DFT results

4H-SiC (P63mc), Ti on Si's site next to interstitial N, 4H polytype, charge -1, Cs symmetry by r²SCAN → bond length N-C (at the defect) 1.378 Å, net spin moment 0 μB